Crystal  Symmetry  System  Theory  Remark  Result
CoFeMnPd  Amm2  +3% biaxial strain in the (001) plane  PBE  -  net magnetic moment μ 2.19 μ_B/atom
SiSe2  Ibam  -2.4% uniaxial strain along [001]  r2SCAN+D3(BJ)  -  directionally averaged hole effective mass (harmonic mean) 1.322 m_0; strain energy per atom 4.825 meV/atom; applied uniaxial stress (σ > 0 for tension) -2.198 GPa
Li2NbO6Ta  R-3  +2% uniaxial strain along [1-100]  PW91  doubtful  electron band mass 0.60 m_0
I3Y  -  isolated sheet  LDA  -  electron band mass 0.73 m_0